DFT results

* trigonal Pb₇SiC₄ (P3m1): r²SCAN volumetric mass density 8.609 g/cc, ⟨d_NN⟩ 2.195 Å, a 3.641 Å, c-axis lattice parameter 25.64 Å, average distance from the Pb site to its first coordination shell 2.733 Å
* monoclinic Pb₂Sr₃Ba₃SbGe₃ (C2): r²SCAN volumetric mass density 5.670 g/cc, ⟨d_NN⟩ 3.172 Å, a 10.31 Å, lattice parameter b 12.26 Å, c-axis lattice parameter 6.771 Å, β angle of the conventional unit cell 102.2 °
* Ta3W3Ti2 (Immm): r²SCAN volumetric mass density 14.66 g/cc, ⟨d_NN⟩ 2.734 Å, a 3.235 Å, lattice parameter b 4.534 Å, c-axis lattice parameter 18.38 Å, mean bond length between the Ti site and its 8 nearest neighbours 2.807 Å
* Cd7HgS6Se2 (P3m1): HSE06 volumetric mass density 5.245 g/cc, ⟨d_NN⟩ 2.573 Å, a 4.219 Å, c-axis lattice parameter 27.47 Å, mean bond length between the Hg site and its 4 nearest neighbours 2.619 Å